cubic NiCo₃ (Pm3̄m), (111) surface, 6.0 Å film; rev-vdW-DF2 (remark: doubtful: it includes the strain energy of another functional's geometry); specific surface energy 2.47 J m-2
orthorhombic PdRb₂SSe (Cmc2₁), (100) surface, 7.4 Å film; DFT-r2SCAN; specific surface energy 0.63 J m-2
orthorhombic InAgSe₂ (Pna2₁), (100) surface, 11.0 Å film; DFT-PBEsol; specific surface energy 0.30 J m-2
cubic AlPt₃ (Pm3̄m), (311) surface, 3.5 Å film; DFT-HSE06 (remark: doubtful: it includes the strain energy of another functional's geometry); specific surface energy 2.12 J m-2
tetragonal NiVBaP₂ (I4̄m2), (100) surface, 3.9 Å film; DFT-r2SCAN; specific surface energy 1.11 J m-2
tetragonal Al₃CuRu (I4mm), (110) surface, 6.6 Å film; DFT (LDA) (remark: doubtful: it includes the strain energy of another functional's geometry); specific surface energy 1.70 J m-2
Hf2ZrIrAu2Al3 (Amm2), (010) surface, 11.6 Å film; DFT-r2SCAN; specific surface energy 1.98 J m-2
α-TeO₂, (101) surface, 4.1 Å film; DFT-PBEsol; specific surface energy 0.27 J m-2
cubic BiNa₂Cs (Fm3̄m), (110) surface, 8.6 Å film; DFT-r2SCAN; specific surface energy 0.31 J m-2
cubic ReRb₂I₆ (Fm3̄m), (111) surface, 13.0 Å film; HSE12 (remark: not the ground state; doubtful: it includes the strain energy of another functional's geometry); specific surface energy 0.04 J m-2
B19′ TiNi, (001) surface, 13.9 Å film; DFT (LDA) (remark: doubtful: it includes the strain energy of another functional's geometry); specific surface energy 2.03 J m-2
monoclinic Pd₃Ta (P2₁/m), (100) surface, 9.5 Å film; DFT (LDA) (remark: doubtful: it includes the strain energy of another functional's geometry); specific surface energy 2.38 J m-2
tetragonal Co₂Fe₃ (I4/mmm), (001) surface, 14.1 Å film; DFT-r2SCAN (remark: doubtful: it includes the strain energy of another functional's geometry); specific surface energy 2.82 J m-2
hexagonal Hf₂CSb (P6₃/mmc), (112̄0) surface, 8.4 Å film; DFT-r2SCAN; specific surface energy 1.76 J m-2
orthorhombic CuNi (Pnma), (100) surface, 7.0 Å film; MACE-MPA-0 (machine-learned potential); specific surface energy 1.92 J m-2
La4Y4Sc (I4/mmm), (001) surface, 10.1 Å film; DFT-PBEsol; specific surface energy 0.94 J m-2
monoclinic Sn₃K₂Te₅ (C2/m), (100) surface, 13.6 Å film; MS0 (remark: doubtful: it includes the strain energy of another functional's geometry); specific surface energy 0.14 J m-2
monoclinic SnPb₄Se₄Te (Cm), (010) surface, 8.7 Å film; MACE-MPA-0 (machine-learned potential); specific surface energy 0.20 J m-2
orthorhombic Mo₃W₂V₃ (Immm), (100) surface, 7.7 Å film; r2SCAN+SOC; specific surface energy 3.56 J m-2
ZrFeRhGa (F-43m), (110) surface, 8.6 Å film; DFT-r2SCAN; specific surface energy 1.74 J m-2
Sr2Ca2Mg (I4/mmm), (110) surface, 14.7 Å film; MACE-MPA-0 (machine-learned potential); specific surface energy 0.38 J m-2
tetragonal CdPb₄S₅ (I4), (110) surface, 12.9 Å film; PET-OMat-S (machine-learned potential); specific surface energy 0.19 J m-2
trigonal Ti₃HfAs₂P₂ (P3m1), (112̄0) surface, 7.1 Å film; DFT-HSE06 (remark: doubtful: it includes the strain energy of another functional's geometry); specific surface energy 1.73 J m-2
tetragonal CuWTa₂ (P4/mmm), (110) surface, 4.6 Å film; EAM (force field); specific surface energy 2.13 J m-2
tetragonal Ag₄Ti (I4/m), (100) surface, 6.4 Å film; DFT-HSE06 (remark: doubtful: it includes the strain energy of another functional's geometry); specific surface energy 1.53 J m-2
tetragonal Ga₂Au₂Ba (I4/mmm), (100) surface, 4.5 Å film; DFT-HSE06 (remark: doubtful: it includes the strain energy of another functional's geometry); specific surface energy 0.76 J m-2
orthorhombic FeTlBr₃ (Pnma), (001) surface, 15.1 Å film; DFT-HSE06; specific surface energy 0.08 J m-2
tetragonal Pt₂Ti₂Mg (P4/mbm), (100) surface, 11.3 Å film; HSE12s (remark: doubtful: it includes the strain energy of another functional's geometry); specific surface energy 2.28 J m-2
monoclinic AlGaInP₃ (Cc), (010) surface, 5.9 Å film; DFT-r2SCAN; specific surface energy 0.97 J m-2
tetragonal Sr₂Sb₂Te (I4/mmm), (101) surface, 8.3 Å film; r2SCAN+SOC; specific surface energy 0.37 J m-2
HfNbNiSi2 (C2/m), (010) surface, 3.8 Å film; DFT-HSE06 (remark: doubtful: it includes the strain energy of another functional's geometry); specific surface energy 2.49 J m-2
LaPdSn (P-62m), (10-10) surface, 19.7 Å film; PET-OMat-S (machine-learned potential); specific surface energy 0.90 J m-2